Si–O bond-breaking reaction of the SiO₂ model cluster Si(OH)₃-OSiH₃ with HF and HCl in water, microsolvated by 3 additional H2O, c(preassociated etchant) = 1 mol/L, associative path | ωB97M-V/SMD//B3LYP-D4 (remark: this method missed its lab check) | contribution of the gas-phase electronic energy to Δ‡G at T = 25 °C: -46.0 kJ/mol | solvation part of ΔG_act (continuum model, T = 25 °C): 26.5 kJ/mol | zero-point energy contribution to the Gibbs free energy of activation at 25 °C: 18.6 kJ/mol | thermal enthalpy contribution to ΔG‡ at 25 °C: -2.8 kJ/mol | −TΔ‡S (25 °C): 60.8 kJ/mol
O-vacancy defect near the interface of an amorphous HfO₂ film on amorphous InGaZn₄O₇, 0.9 Å into the amorphous InGaZn4O7 from interface 2, total charge 0, reaction: the O vacancy + H2 → 2 H on its cations | HISS + transition-state theory with a kT/h prefactor (remark: one path at one site in one model; an end point may not be fully relaxed; more than one step, with one saddle converged; not checked against measurements) | log10 of the zero-point-energy-corrected forward reaction frequency in Hz (s⁻¹) at 125 °C: 8.0 | log10 of the zero-point-energy-corrected forward reaction frequency in Hz (s⁻¹) at 400 °C: 10.3 | log10 k_−1 (k_−1 in s⁻¹, reverse step, ZPE-corrected) at 125 °C: 0.5 | log10 k_−1 (k_−1 in s⁻¹, reverse step, ZPE-corrected) at 400 °C: 5.8
process SiHFI₂(g) + e⁻ → SiFI₂(g) + H⁺(g) + 2e⁻ | PBE0-D3(BJ)//ωB97X-D3(BJ) (remark: not checked against measurements) | thermodynamic threshold (T = 0 K): 17.15 eV
interstitial O at the coincidence interface of tetragonal MoSi2(110) with Ta-terminated WC-type TaN(0001), one solute atom per 0.71 nm², matched at 4:9 surface cells, rotated by 0.1°, TaN strained by 2.8% and 2.5% | RPBE (remark: the same calculation in r2SCAN missed its lab check; an idealized interface, with no sites tried inside the TaN; the conductor would break within itself first) | ΔW_sep per solute atom (Rice-Wang), solute on the TaN fracture surface, negative for embrittlement: -2.71 eV
corundum (Al₂O₃), Cr replacing Al (Cr_Al), lowest-energy structure taken separately for each charge | HSE (remark: the supercell may bias an open shell's anisotropy; not checked against measurements) | defect level E(+1/0) − Ev, hydrostatic strain with ΔV/V₀ = -1.5%: 1.533 eV | defect level E(+1/0) − Ev, hydrostatic strain with ΔV/V₀ = +1.5%: 1.474 eV | (+1/0) charge transition level above the VBM at -2% biaxial strain in the (001) plane: 1.514 eV | (+1/0) charge transition level above the VBM at +2% biaxial strain in the (001) plane: 1.276 eV | defect level E(+1/0) − Ev in the most stable orientation, uniaxially stressed along [100] to -1% strain: 1.508 eV | defect level E(+1/0) − Ev in the most stable orientation, uniaxially stressed along [100] to +1% strain: 1.471 eV
HfO2 (Pca21), vacancy of Hf next to a vacancy of O, charge -1, spin 1/2, on the O site with 3 Hf at a mean 2.10 Å, about C1 symmetry, nucleus: Hf with 8 O at 2.05 to 2.71 Å, 2.71 Å from the atom with the most spin | PBEsol on HSE06 geometries (remark: this charge is never the stable one; the electron may be partly the host's own; the isotropic part lacks core polarization) | isotropic hyperfine coupling constant of ¹⁷⁷Hf: -6.10 MHz | ¹⁷⁷Hf anisotropic hyperfine parameter b (A∥ = a + 2b): -0.20 MHz
(111) surface of silicon with one H atop every top-layer Si atom, removal of one surface atom as SiH(g), 1.15 nm² surface cell | RPBE//r²SCAN+rVV10 (remark: not checked against measurements; an upper bound) | energy required for removal at the least strongly held site found, any ligands being taken from the surface: 5.94 eV
gaseous GeMe2(NH2), name: amidodimethylgermanium | binary-encounter-Bethe (BEB) theory on Hartree-Fock orbitals with an ωB97M-V threshold (remark: not checked against measurements) | maximum of the total ionization cross section σ_ion(E) for electron collisions: 12.1 Å² | position of the maximum in the electron ionisation cross-section: 69 eV
the gas-phase ligand exchange Co(acac)2 + BH3 → CoH(acac) + BH2OC(CH3)(CHC(CH3)(O)), acac: acetylacetonate | ωB97M-V//ωB97X-D3(BJ) | Eckart tunnelling correction κ for the highest-energy TS at 100 °C: 1 | Eckart tunnelling correction κ for the highest-energy TS at 200 °C: 1 | Eckart tunnelling correction κ for the highest-energy TS at 300 °C: 1 | Eckart tunnelling correction κ for the highest-energy TS at 400 °C: 1
reaction Cu(hfac)2* → Cu(hfac)* + hfac* on Al-terminated θ-CuAl2(001) precovered with 3.8 CH3 per nm², 1.83 nm² cell, hfac: hexafluoroacetylacetonate | harmonic transition-state theory on r²SCAN+rVV10//rev-vdW-DF2 (remark: the same calculation in rev-vdW-DF2 missed its lab check on clean surfaces' barriers; the surface itself rearranges; it may split as it lands; the saddle has no imaginary mode on a rigid slab; the search may have missed a lower arrangement of the layer; may be too fast, as any rise to the separated fragments isn't counted) | base-10 logarithm of the forward reaction rate constant in s⁻¹ at 200 °C: 10.4 | base-10 logarithm of the forward reaction rate constant in s⁻¹ at 300 °C: 10.8 | base-10 logarithm of the forward reaction rate constant in s⁻¹ at 400 °C: 11.0
an O vacancy in amorphous InGaZnO4 (cooled at 3 K/ps), 168-atom sample no. 3, Fermi level at the conduction band minimum, against ½O2 | HSE (remark: a learned potential made the glass; not checked against measurements) | defect formation energy at the lowest-energy site, q = +2: 2.12 eV | defect formation energy at the lowest-energy site, q = 0: 2.42 eV
inward hopping of B atoms at the stepped (321) facet of Mo, boron at 1.8 atoms per nm², moving from its lowest energy minimum at depths up to 2.15 Å to its lowest at depths of 2.15 to 4.3 Å | r²SCAN+rVV10 + harmonic transition-state theory on rescaled rev-vdW-DF2 geometries and vibrations (remark: not checked against measurements) | base-10 logarithm of the rate constant in s⁻¹ at 200 °C: -8.5 | base-10 logarithm of the rate constant in s⁻¹ at 300 °C: -4.7 | base-10 logarithm of the rate constant in s⁻¹ at 400 °C: -2.0
Ru(0001) with 1.0 Cl per nm² on its terrace, etch step *RuCl + *Cl → RuCl2(g) (the Ru is an adatom, and takes Cl from the terrace), 1.01 nm² cell | rev-vdW-DF2//r²SCAN+rVV10 (remark: not checked against measurements; a higher saddle may lie on the way) | activation energy barrier: 0.59 eV | energy barrier of the back reaction from the adsorbed products: 0.38 eV
180° domain wall on the (21-30) plane in wurtzite Al₀.₇₅₀Sc₀.₂₅₀N, IDB* inversion domain boundary, kinks every 2½ unit cells, wall step by motion of these kinks, one realization of random disorder on 216 sites | r²SCAN on r²SCAN+rVV10 geometries (remark: not checked against measurements) | domain wall formation energy per unit area: 228 mJ/m²
gaseous AlMe(acac)⁻, anion of: (acetylacetonato)(methyl)aluminium | ωB97M-V//ωB97X-D3(BJ) (remark: a ground state's spin is unsure) | spin multiplicity of the ground state: 3
single Al atom adsorbed on clean NiAl(110) | transition-state theory on r²SCAN+rVV10 (remark: this method missed its lab check on barriers) | jump rate per path in the next-easiest direction after the easiest at 25 °C: 110 s⁻¹ | jump rate per path in the next-easiest direction after the easiest at 100 °C: 14000 s⁻¹ | jump rate per path in the next-easiest direction after the easiest at 250 °C: 3.8e+06 s⁻¹ | jump rate per path in the next-easiest direction after the easiest at 400 °C: 8.4e+07 s⁻¹